First-principles data

Q: What does transition-state theory on optB88-vdW//r2SCAN+rVV10 give for isopropoxodimethylaluminium adsorbed on methylated amorphous SiO2 with 2.8 Si-CH3/nm² and 1.4 OH/nm² (model of SiOCH) (lateral cell area: 1.45 nm²) (remark: not checked against measurements; one patch of a glass that a learned potential made; the slab may have a lower form)?
A: The Arrhenius parameter Ea of molecular desorption at 250 °C is 1.24 eV, the log10(k_des/s⁻¹) for molecular desorption at 150 °C is 7.3, the log10(k_des/s⁻¹) for molecular desorption at 250 °C is 10.1 and the log10(k_des/s⁻¹) for molecular desorption at 350 °C is 12.0.